In₅Ga₃Te₃Se₅ [P1] by r2SCAN+D3(BJ) → cell parameter a 4.035 Å, unit cell dimension b 7.017 Å, cell length c 17.40 Å
La₆IrRhO₁₄ [C2/m] by PBEsol (remark: doubtful) → mixing enthalpy with respect to Cmcm La₃IrO₇ and Cmcm La₃RhO₇ -8.433 meV atom⁻¹, ν_H 0.293, polycrystalline longitudinal elastic wave velocity v_l 5.237 km s⁻¹, transverse wave speed c_T in a polycrystalline solid 2.833 km s⁻¹, Debye temperature (elastic) 389.5 K
MgLaIrSi₂ [I-4m2] by HSE06 → calculated energy band gap 0.00 eV
Ba₂CdWO₆ [I4/m], Sr_Ba, sublattice concentration 1/6 by LAK (remark: doubtful: it includes the strain energy of another functional's geometry) → substitutional energy 0.27 eV
Ba₃CaRu₂O₉ [P6₃/mmc] by r2SCAN (remark: not the ground state; doubtful: it includes the strain energy of another functional's geometry) → E_form -2.39 eV per atom
LiAlSi [F-43m], neutral Si_Al, simulation box of 48 atoms by HSE06 → calculated largest gap near E_F 0.458 eV, calculated energy separation between the highest filled and lowest empty states 0.000 eV
Pb3S2Se [P21/m], (010) surface, 8.4 Å film by r2SCAN → ⟨d_NN⟩ 2.755 Å, slab thickness d between the centres of the outermost atoms 6.556 Å, closest atom–atom distance 2.721 Å
Ca6SeTe5 [C2/m], (010) surface, 6.6 Å film by PBEsol → E_surf 0.71 J/m^2